Calculated properties

Q: What does HSE give for BrPdSe (C2/m)?
A: The calculated energy band gap is 1.43 eV.

Q: What does LDA give for AlV2 (I4/mcm)?
A: The calculated energy band gap is 0.00 eV.

Task: estimate the GGA-PBEsol result for GaNi3 (Fm-3m).
Answer: calculated energy band gap 0.00 eV
Experimentally, GaNi3 (Cu3Au type, Pm-3m) has a band gap of 0 eV (a metal, no gap).

Q: What does TASK give for 2H-AlCuO2 (P6_3/mmc) (+6.75% shear strain between [1-100] and [0001])?
A: The calculated energy band gap is 2.64 eV.